Computed values

According to r2SCAN, Ba(OH)₂ (barium hydroxide) [Pnma, orthorhombic] (window: 3000 4000) has a frequency of the strongest IR mode between 3000 and 4000 cm⁻¹ of 3598 cm^-1, an IR intensity of the strongest mode between 3000 and 4000 cm⁻¹ of 485 km/mol per formula unit, a total IR intensity per unit volume between 3000 and 4000 cm⁻¹ of 7.30 km/mol per Å³ and a highest zone-centre vibrational wavenumber excluding the longitudinal-optical (LO) shift of 3777 cm^-1.